{"compound": "monoclinic C2NTe3Y6", "space_group": "C2/m", "method": "PET-OMAD-S (machine-learned potential)", "shear modulus (Hill average) [GPa]": 60.41, "Young's modulus (Hill average) [GPa]": 149.8, "Poisson's ratio (Hill average)": 0.240, "longitudinal speed of sound in a polycrystal [km/s]": 5.313, "transverse speed of sound in a polycrystal [km/s]": 3.109, "elastic Debye temperature [K]": 371.2}
{"compound": "orthorhombic CaPt2Y", "space_group": "Amm2", "method": "PET-OMAD-S (machine-learned potential)", "shear modulus (Hill average) [GPa]": 33.28, "Young's modulus (Hill average) [GPa]": 88.39, "Poisson's ratio (Hill average)": 0.328, "longitudinal speed of sound in a polycrystal [km/s]": 3.612, "transverse speed of sound in a polycrystal [km/s]": 1.828, "elastic Debye temperature [K]": 218.9}
{"compound": "orthorhombic Ni3Y2", "space_group": "Cmce", "method": "PET-OMat-S (machine-learned potential)", "shear modulus (Hill average) [GPa]": 28.13, "Young's modulus (Hill average) [GPa]": 77.04, "Poisson's ratio (Hill average)": 0.369, "longitudinal speed of sound in a polycrystal [km/s]": 4.498, "transverse speed of sound in a polycrystal [km/s]": 2.047, "elastic Debye temperature [K]": 264.6}
{"compound": "BaInAs", "space_group": "Pnma", "method": "PET-OMat-S (machine-learned potential)", "shear modulus (Hill average) [GPa]": 18.26, "Young's modulus (Hill average) [GPa]": 46.24, "Poisson's ratio (Hill average)": 0.266, "longitudinal speed of sound in a polycrystal [km/s]": 3.241, "transverse speed of sound in a polycrystal [km/s]": 1.830, "elastic Debye temperature [K]": 188.6}
{"compound": "Hf5TaC2", "space_group": "P3m1", "method": "PET-MAD-S 1.6 (machine-learned potential)", "shear modulus (Hill average) [GPa]": 73.81, "Young's modulus (Hill average) [GPa]": 185.7, "elastic constant C11 [GPa]": 256.2, "elastic constant C12 [GPa]": 78.15, "elastic constant C13 [GPa]": 51.86, "elastic constant C33 [GPa]": 273.8}
{"compound": "monoclinic BaIn8Pt4Sr3", "space_group": "Cm", "method": "SevenNet-l3i5 (machine-learned potential)", "shear modulus (Hill average) [GPa]": 13.21, "Young's modulus (Hill average) [GPa]": 36.14, "highest zone-centre vibration of the computed cell [cm⁻¹]": 124.9, "energy of mixing from BaPtIn2 and SrPtIn2 in the Cmcm structure [meV/atom]": 4.785, "Poisson's ratio (Hill average)": 0.368, "longitudinal speed of sound in a polycrystal [km/s]": 2.739}
{"compound": "monoclinic Mo5Nb", "space_group": "C2/m", "method": "PET-OMAD-S (machine-learned potential)", "shear modulus (Hill average) [GPa]": 84.46, "Young's modulus (Hill average) [GPa]": 227.0, "Poisson's ratio (Hill average)": 0.344, "longitudinal speed of sound in a polycrystal [km/s]": 5.919, "transverse speed of sound in a polycrystal [km/s]": 2.888, "elastic Debye temperature [K]": 386.1}
{"compound": "In5P4As", "space_group": "R-3m", "method": "PET-MAD-S 1.6 (machine-learned potential)", "shear modulus (Hill average) [GPa]": 42.25, "Young's modulus (Hill average) [GPa]": 106.5, "elastic constant C11 [GPa]": 128.7, "elastic constant C12 [GPa]": 45.85, "elastic constant C13 [GPa]": 48.79, "elastic constant C33 [GPa]": 121.2}
{"compound": "hexagonal AsBiK5Rb", "space_group": "P-6m2", "method": "MACE-MPA-0 (machine-learned potential)", "shear modulus (Hill average) [GPa]": 4.86, "Young's modulus (Hill average) [GPa]": 12.79, "elastic constant C11 [GPa]": 19.34, "elastic constant C12 [GPa]": 12.68, "elastic constant C13 [GPa]": 4.02, "elastic constant C33 [GPa]": 23.94}
{"compound": "tetragonal CrN2TiW2", "space_group": "P4mm", "method": "MACE-MPA-0 (machine-learned potential)", "shear modulus (Hill average) [GPa]": 107.7, "Young's modulus (Hill average) [GPa]": 286.6, "elastic constant C11 [GPa]": 427.4, "elastic constant C12 [GPa]": 266.2, "elastic constant C13 [GPa]": 181.0, "elastic constant C33 [GPa]": 429.4}
{"compound": "trigonal AgBr6KRe", "space_group": "P312", "method": "MACE-MPA-0 (machine-learned potential)", "shear modulus (Hill average) [GPa]": 3.33, "Young's modulus (Hill average) [GPa]": 9.08, "elastic constant C11 [GPa]": 23.30, "elastic constant C12 [GPa]": 14.62, "elastic constant C13 [GPa]": 6.69, "elastic constant C33 [GPa]": 11.03}
{"compound": "orthorhombic CdPbSe4Sn2", "space_group": "Pmmm", "method": "DFT-r2SCAN", "shear modulus (Hill average) [GPa]": 27.68, "Young's modulus (Hill average) [GPa]": 71.24, "Poisson's ratio (Hill average)": 0.287, "longitudinal speed of sound in a polycrystal [km/s]": 3.696, "transverse speed of sound in a polycrystal [km/s]": 2.020, "elastic Debye temperature [K]": 224.4}
{"compound": "cubic Ca4LiNa3Sn4Tl4", "space_group": "P-43m", "method": "DFT-PBEsol", "shear modulus (Hill average) [GPa]": 23.19, "Young's modulus (Hill average) [GPa]": 56.01, "highest zone-centre vibration of the computed cell [cm⁻¹]": 251.8, "Poisson's ratio (Hill average)": 0.207, "longitudinal speed of sound in a polycrystal [km/s]": 3.231, "transverse speed of sound in a polycrystal [km/s]": 1.963}
{"compound": "monoclinic AuBaCaClO2", "space_group": "P2/m", "method": "SevenNet-0 (machine-learned potential)", "shear modulus (Hill average) [GPa]": 18.56, "Young's modulus (Hill average) [GPa]": 49.63, "highest zone-centre vibration of the computed cell [cm⁻¹]": 541.4, "energy of mixing from Ba2AuO2Cl and Ca2AuO2Cl in the R-3m structure [meV/atom]": 38.08, "Poisson's ratio (Hill average)": 0.337, "longitudinal speed of sound in a polycrystal [km/s]": 3.803}
{"compound": "Ba4Zn2BiSb3", "space_group": "Cm", "method": "PET-OMat-S (machine-learned potential)", "shear modulus (Hill average) [GPa]": 14.31, "Young's modulus (Hill average) [GPa]": 36.74, "highest zone-centre vibration of the computed cell [cm⁻¹]": 136.3, "energy of mixing from Ba2ZnBi2 and Ba2ZnSb2 in the Cmc21 structure [meV/atom]": -0.475, "Poisson's ratio (Hill average)": 0.284, "longitudinal speed of sound in a polycrystal [km/s]": 2.939}
{"compound": "RbVN2", "space_group": "Fd-3m", "method": "DFT-PBEsol", "shear modulus (Hill average) [GPa]": 37.14, "Young's modulus (Hill average) [GPa]": 100.2, "elastic constant C11 [GPa]": 141.2, "elastic constant C12 [GPa]": 95.83}
{"compound": "orthorhombic HfMoN6Nb3Zr", "space_group": "Amm2", "method": "PET-OMAD-S (machine-learned potential)", "shear modulus (Hill average) [GPa]": 146.7, "Young's modulus (Hill average) [GPa]": 374.3, "highest zone-centre vibration of the computed cell [cm⁻¹]": 640.8, "energy of mixing from Hf2Nb3MoN6 and Zr2Nb3MoN6 in the Amm2 structure [meV/atom]": 1.642, "Poisson's ratio (Hill average)": 0.275, "longitudinal speed of sound in a polycrystal [km/s]": 7.081}
{"compound": "Sb6STe8", "space_group": "Cm", "method": "rVV10", "shear modulus (Hill average) [GPa]": 18.71, "Young's modulus (Hill average) [GPa]": 47.34, "Poisson's ratio (Hill average)": 0.265}
{"compound": "AlP3", "space_group": "R-3m", "method": "PET-OMAD-S (machine-learned potential)", "shear modulus (Hill average) [GPa]": 35.71, "Young's modulus (Hill average) [GPa]": 92.05, "elastic constant C11 [GPa]": 149.4, "elastic constant C12 [GPa]": 52.57, "elastic constant C13 [GPa]": 44.77, "elastic constant C33 [GPa]": 91.71}
{"compound": "ZrIrGa2", "space_group": "Cmcm", "method": "PET-OMAD-S (machine-learned potential)", "shear modulus (Hill average) [GPa]": 59.52, "Young's modulus (Hill average) [GPa]": 157.8, "Poisson's ratio (Hill average)": 0.326, "longitudinal speed of sound in a polycrystal [km/s]": 4.624, "transverse speed of sound in a polycrystal [km/s]": 2.349, "elastic Debye temperature [K]": 309.3}
{"compound": "tetragonal Cl4Cs2Yb", "space_group": "I4/mmm", "method": "DFT-r2SCAN", "shear modulus (Hill average) [GPa]": 10.21, "Young's modulus (Hill average) [GPa]": 26.54, "elastic constant C11 [GPa]": 51.97, "elastic constant C12 [GPa]": 7.93, "elastic constant C13 [GPa]": 9.57, "elastic constant C33 [GPa]": 41.61}
{"compound": "tetragonal Ge2PtTi2", "space_group": "P4/mbm", "method": "PET-MAD-S 1.6 (machine-learned potential)", "shear modulus (Hill average) [GPa]": 67.36, "Young's modulus (Hill average) [GPa]": 174.3, "elastic constant C11 [GPa]": 243.9, "elastic constant C12 [GPa]": 117.3, "elastic constant C13 [GPa]": 106.8, "elastic constant C33 [GPa]": 157.1}
{"compound": "rhombohedral GeInTe3", "space_group": "R-3", "method": "MACE-MPA-0+D3(BJ) (machine-learned potential)", "shear modulus (Hill average) [GPa]": 14.15, "Young's modulus (Hill average) [GPa]": 36.53, "elastic constant C11 [GPa]": 64.11, "elastic constant C12 [GPa]": 31.91, "elastic constant C13 [GPa]": 14.79, "elastic constant C33 [GPa]": 33.03}
{"compound": "orthorhombic OSc2Zr", "space_group": "Cmmm", "method": "MACE-MPA-0 (machine-learned potential)", "shear modulus (Hill average) [GPa]": 64.71, "Young's modulus (Hill average) [GPa]": 162.9, "Poisson's ratio (Hill average)": 0.259, "longitudinal speed of sound in a polycrystal [km/s]": 6.516, "transverse speed of sound in a polycrystal [km/s]": 3.717, "elastic Debye temperature [K]": 474.0}
{"compound": "tetragonal AlPb2Ti5", "space_group": "I4/mcm", "method": "PET-MAD-S 1.6 (machine-learned potential)", "shear modulus (Hill average) [GPa]": 49.89, "Young's modulus (Hill average) [GPa]": 127.8, "elastic constant C11 [GPa]": 179.9, "elastic constant C12 [GPa]": 74.18, "elastic constant C13 [GPa]": 53.31, "elastic constant C33 [GPa]": 156.9}
{"compound": "Al6PAs2Sb3", "space_group": "Cm", "method": "MACE-MPA-0 (machine-learned potential)", "shear modulus (Hill average) [GPa]": 29.72, "Young's modulus (Hill average) [GPa]": 77.20, "highest zone-centre vibration of the computed cell [cm⁻¹]": 386.5, "Poisson's ratio (Hill average)": 0.299, "Vickers hardness (empirical estimate) [GPa]": 4.488, "longitudinal speed of sound in a polycrystal [km/s]": 5.216}
{"compound": "Cu2ZnSnS4", "space_group": "I-42m", "method": "DFT-PBEsol", "shear modulus (Hill average) [GPa]": 30.92, "Young's modulus (Hill average) [GPa]": 82.19, "elastic constant C11 [GPa]": 104.4, "elastic constant C12 [GPa]": 68.74, "elastic constant C13 [GPa]": 67.10, "elastic constant C33 [GPa]": 105.8}
{"compound": "SrPb2F6", "space_group": "Immm", "method": "DFT-PBEsol", "shear modulus (Hill average) [GPa]": 26.81, "Young's modulus (Hill average) [GPa]": 71.87, "Poisson's ratio (Hill average)": 0.340, "longitudinal speed of sound in a polycrystal [km/s]": 4.035, "transverse speed of sound in a polycrystal [km/s]": 1.985}
{"compound": "cubic Cu2PbSn3", "space_group": "Pn-3m", "method": "PET-OMat-S (machine-learned potential)", "shear modulus (Hill average) [GPa]": 15.44, "Young's modulus (Hill average) [GPa]": 42.59, "highest zone-centre vibration of the computed cell [cm⁻¹]": 140.1, "energy of mixing from CuSn2 and CuPb2 in the Fm-3m structure [meV/atom]": 6.536, "Poisson's ratio (Hill average)": 0.379, "longitudinal speed of sound in a polycrystal [km/s]": 3.126}
{"compound": "Y7Pd2Se2", "space_group": "Imm2", "method": "MACE-MPA-0 (machine-learned potential)", "shear modulus (Hill average) [GPa]": 27.51, "Young's modulus (Hill average) [GPa]": 72.14, "Poisson's ratio (Hill average)": 0.311, "longitudinal speed of sound in a polycrystal [km/s]": 4.154, "transverse speed of sound in a polycrystal [km/s]": 2.174, "elastic Debye temperature [K]": 245.2}
{"compound": "orthorhombic CuPd3Ta6", "space_group": "Amm2", "method": "PET-MAD-S 1.6 (machine-learned potential)", "shear modulus (Hill average) [GPa]": 49.53, "Young's modulus (Hill average) [GPa]": 135.8, "highest zone-centre vibration of the computed cell [cm⁻¹]": 192.2, "energy of mixing from Ta3Pd2 and Ta3Cu2 in the I4/mmm structure [meV/atom]": -12.34, "Poisson's ratio (Hill average)": 0.371, "longitudinal speed of sound in a polycrystal [km/s]": 4.039}
{"compound": "monoclinic AlAs2Ga5P4", "space_group": "Pm", "method": "PET-OMAD-S (machine-learned potential)", "shear modulus (Hill average) [GPa]": 41.39, "Young's modulus (Hill average) [GPa]": 104.5, "Poisson's ratio (Hill average)": 0.263, "Vickers hardness (empirical estimate) [GPa]": 6.250}